When triclinic Ba12Sm4Co5Al3O30 in P1 is calculated with HSE (remark: 4f levels left out), the theoretical least direct gap is 3.11 eV.

We ran HSE on spinel Sn3N4 in Fd-3m and found that its theoretical least direct gap is 1.71 eV and its theoretical band gap with spin-orbit coupling is 1.71 eV. Experiment gives it a band gap of 1.6 eV (γ, spinel, direct, approximate).

We ran HSE on HgZn2Se3 in Cc and found that its theoretical least direct gap is 1.44 eV.

When fluorpyromorphite (Pb5(PO4)3F) is calculated with HSE, the theoretical least direct gap is 5.23 eV.

When CuMgInTe3 in C2221 is calculated with HSE, the theoretical least direct gap is 1.51 eV.

When orthorhombic PtAsSe in Pbcn is calculated with HSE06+D3, the theoretical least direct gap is 1.96 eV, the theoretical band gap with spin-orbit coupling is 1.72 eV, the density is 9.42 g/cm³ and the energy above competing phases is 151 meV/atom.

When BiScO3 in C2/c is calculated with HSE, the theoretical least direct gap is 3.99 eV.

We ran HSE on PbSBr in C2/m and found that its theoretical least direct gap is 2.06 eV.

We ran PBE0 on triclinic Ca3La2Ag3GaF18 in P1 (spin-unpolarized) and found that its theoretical least direct gap is 5.37 eV and its density is 5.07 g/cm³.

We ran HSE on monoclinic Sn3WO6 in C2/c and found that its theoretical least direct gap is 2.04 eV, its theoretical band gap with spin-orbit coupling is 1.88 eV, its density is 6.27 g/cm³ and its energy above competing phases is 164 meV/atom.

We ran HSE on orthorhombic K2AgAs in Cmcm and found that its theoretical least direct gap is 1.97 eV and its theoretical band gap with spin-orbit coupling is 1.80 eV.

We ran HSE on orthorhombic SrZn2O3 in Cmc21 and found that its theoretical least direct gap is 3.31 eV, its density is 5.16 g/cm³ and its energy above competing phases is 7 meV/atom.

When tetragonal MgHg2CdSe4 in I-42m is calculated with HSE, the theoretical least direct gap is 1.13 eV.

We ran HSE on chalcopyrite CdGeP2 in I-42d and found that its theoretical least direct gap is 1.67 eV and its theoretical band gap with spin-orbit coupling is 1.67 eV. Experimentally, it has a band gap of 1.8 eV (0 K) and a band gap of 1.8 eV.

When orthorhombic Ba2Lu2O5 in Pbam is calculated with HSE, the theoretical least direct gap is 4.55 eV and the theoretical band gap with spin-orbit coupling is 4.37 eV.

We ran HSE on triclinic Ba2As2O7 in P-1 and found that its theoretical least direct gap is 5.61 eV.